First-principles data

crystal & space group & system & theory & remark & result \\
\hline
boron nitride & Fmm2, no. 42 & neutral B vacancy defect (VB), supercell size: 24 atoms & LDA & doubtful: the moment doesn't fit the electron count, so bands are partly filled on this k-mesh & total spin magnetic moment of the cell 2.5 μB; highest spin magnetic moment among all atomic sites 0.311 μB \\
ScGaAl2O6 & R3 & Si substituting for Al (site 2 of 2), 1 in 8 & PBEsol & doubtful & total spin magnetic moment of the cell 0.481 μB; highest spin magnetic moment among all atomic sites 0.104 μB \\
Hf$_{2}$Sn$_{6}$PS$_{15}$ & Cm, no. 8 & widely separated impurity pair & AM05 & - & total spin magnetic moment of the cell 2 μB; highest spin magnetic moment among all atomic sites 0.349 μB \\
monoclinic sodium carbonate & - & Al on the C site (AlC), on 1 of 8 sublattice sites & PBE & - & total spin magnetic moment of the cell 0.995 μB; highest spin magnetic moment among all atomic sites 0.100 μB \\
Sc3AlN4 & Cmmm & neutral Al vacancy, 32-atom cell & r²SCAN & doubtful & total spin magnetic moment of the cell 0.983 μB \\
GeSi3O8 & C2 & neutral Si vacancy (site 1 of 2), 24-atom cell & PBE & - & total spin magnetic moment of the cell 4 μB; highest spin magnetic moment among all atomic sites 0.560 μB \\
Ba$_{2}$H$_{3}$NO$_{6}$ & P$\bar{6}$2m, no. 189 & La on the Ba site (LaBa), on 1 of 4 sublattice sites & PBEsol & - & total spin magnetic moment of the cell 1 μB; highest spin magnetic moment among all atomic sites 0.224 μB \\
Lu$_{4}$S$_{5}$O & C2, no. 5 & As on the S site (AsS) (site 3 of 3), 20% As doping & PBEsol & - & total spin magnetic moment of the cell 0.928 μB; highest spin magnetic moment among all atomic sites 0.327 μB \\
Ca2NI & R-3m & neutral Ca vacancy, 28-atom cell & PBEsol & - & total spin magnetic moment of the cell 2 μB \\
Ti$_{3}$NiO$_{6}$ & R3, no. 146 & Co on the Ti site (CoTi) (site 3 of 3), on 1 of 12 sublattice sites & revPBE & - & total spin magnetic moment of the cell 5 μB; highest spin magnetic moment among all atomic sites 2.084 μB \\
rutile GeO2 & P42/mnm & neutral Ge vacancy, 48-atom cell & PBEsol & doubtful: the moment doesn't fit the electron count, so bands are partly filled on this k-mesh & total spin magnetic moment of the cell 3.774 μB; highest spin magnetic moment among all atomic sites 0.412 μB \\
ordered InTe$_{0.25}$Se$_{0.5}$S$_{0.25}$ & P3m1, no. 156 & Br on the S site (BrS), on 1 of 4 sublattice sites & r²SCAN & doubtful & total spin magnetic moment of the cell 0.107 μB; highest spin magnetic moment among all atomic sites 0.007 μB \\
ordered ZnS$_{0.75}$Se$_{0.25}$ & Pmm2, no. 25 & Bi on the Se site (BiSe), on 1 of 4 sublattice sites & PBEsol & doubtful: the moment doesn't fit the electron count, so bands are partly filled on this k-mesh & total spin magnetic moment of the cell 0.776 μB; highest spin magnetic moment among all atomic sites 0.208 μB \\
aluminum fluoride & Pm$\bar{3}$m, no. 221 & neutral F vacancy defect (VF), supercell size: 32 atoms & r²SCAN & - & total spin magnetic moment of the cell 1 μB; highest spin magnetic moment among all atomic sites 0.076 μB \\
ordered Ga$_{0.5}$Al$_{0.5}$P & R3m, no. 160 & neutral P vacancy defect (VP) (next to 1 Al and 3 Ga), supercell size: 32 atoms & HSE06 & doubtful & total spin magnetic moment of the cell 0.250 μB; highest spin magnetic moment among all atomic sites 0.031 μB \\
graphite (carbon) & P6$_{3}$/mmc, no. 194 & substitutional Li (LiC) (site 1 of 2), 2.08% Li doping & r²SCAN & doubtful: the cell's symmetry or starting geometry may have kept it from a lower structure & total spin magnetic moment of the cell 3 μB; highest spin magnetic moment among all atomic sites 0.294 μB \\
GaSc3N4 & P-43m & neutral Sc vacancy, 32-atom cell & r²SCAN & - & total spin magnetic moment of the cell 3 μB; highest spin magnetic moment among all atomic sites 0.461 μB \\
HfZr3O8 & P-42m & neutral Zr vacancy (site 2 of 2), 24-atom cell & PBE & - & total spin magnetic moment of the cell 4 μB; highest spin magnetic moment among all atomic sites 0.575 μB \\
zinc aluminate spinel & - & neutral interstitial H (H$_\text{i}$), supercell size: 28 atoms & PBE & - & total spin magnetic moment of the cell 1 μB; highest spin magnetic moment among all atomic sites 0.287 μB \\
SnWO$_{5}$ & Pm, no. 6 & Ta on the W site (TaW) (site 1 of 2), on 1 of 4 sublattice sites & vdW-DF-cx & - & total spin magnetic moment of the cell 0.966 μB; highest spin magnetic moment among all atomic sites 0.163 μB \\
chalcostibite copper antimony disulfide & - & Mn on the Cu site (MnCu), on 1 of 8 sublattice sites & revPBE & doubtful: the moment doesn't fit the electron count, so bands are partly filled on this k-mesh & total spin magnetic moment of the cell 4.858 μB; highest spin magnetic moment among all atomic sites 4.115 μB \\
ordered InTe$_{0.25}$Se$_{0.375}$S$_{0.375}$ & P3m1, no. 156 & Pb on the In site (PbIn) (site 6 of 8), 12.5% Pb doping & r²SCAN+rVV10 & - & total spin magnetic moment of the cell 0.959 μB; highest spin magnetic moment among all atomic sites 0.200 μB \\
BaH2 & Pnma & La substituting for Ba, 1 in 8 & LDA & doubtful & total spin magnetic moment of the cell 0.002 μB; highest spin magnetic moment among all atomic sites 0.000 μB \\
Bi$_{2}$GeO$_{5}$ & Cmc2$_{1}$, no. 36 & neutral interstitial F (F$_\text{i}$), supercell size: 32 atoms & PBEsol & - & total spin magnetic moment of the cell 1 μB; highest spin magnetic moment among all atomic sites 0.136 μB \\